Calculated properties

Calculations on TaHf5 (P-62m) (on the lattice of ScHf5) with rSCAN yield a calculated VBM–CBM gap of 0.00 eV. With vdW-DF, we obtain for SnCdO2 (P4mm, tetragonal) (with the lattice vectors of SnZnO2) a calculated VBM–CBM gap of 0.75 eV. With HSE06@PBE, we obtain for Ga2Al2PAs3 (Cm) (+2% uniaxial strain along [100], other dimensions held) a calculated VBM–CBM gap of 1.73 eV. With HSE06, we obtain for Bi2CoNiO6 (P4mm, tetragonal) a calculated VBM–CBM gap of 0.00 eV. Calculations on Ge2HfN4 (Pm) with r²SCAN yield a calculated VBM–CBM gap of 2.11 eV. With HSE06, we obtain for PbGe2SiO8 (Pmmm) a calculated VBM–CBM gap of 1.73 eV. Calculations on LaBiAl2O6 (R32, rhombohedral) with GGA-PBEsol yield a calculated VBM–CBM gap of 2.65 eV. Calculations on ZrSi2O6 (C2, monoclinic) with GGA-PBE yield a calculated VBM–CBM gap of 5.16 eV. With HSE06@PBE, we obtain for NaYGe2O6 (P4/mmm, tetragonal) (under 16 GPa) a calculated VBM–CBM gap of 3.69 eV. Calculations on ordered MoS0.25Se0.25Te1.5 (Pm, monoclinic) (-0.5% uniaxial strain parallel to [010]) with LDA yield a calculated VBM–CBM gap of 0.35 eV. Calculations on HfSi4C5 (P3m1, trigonal) with revTPSS yield a calculated VBM–CBM gap of 1.17 eV. Calculations on LaZn2 (P6/mmm) (at 2 GPa) with GGA-PBEsol yield a calculated VBM–CBM gap of 0.00 eV. With mBJ, we obtain for Zr3Si3N8 (C2, monoclinic) (under 8 GPa) a calculated VBM–CBM gap of 2.22 eV. With HSE06@PBE, we obtain for SrLaGaO4 (I4mm, tetragonal) ((110) biaxial strain, ε_∥ = +1.5%, ε_⊥ = 0) a calculated VBM–CBM gap of 5.28 eV. Calculations on Pb2TiBiO6 (Fm-3m, cubic) (under 4 GPa) with LAK yield a calculated VBM–CBM gap of 0.00 eV. With GW (G₀W₀@PBE), we obtain for AgCl (F-43m) (+3% uniaxial strain along [110], other dimensions held) a calculated VBM–CBM gap of 2.87 eV. Experiment gives unstrained AgCl (Fm-3m) a band gap of 3.2 eV (indirect).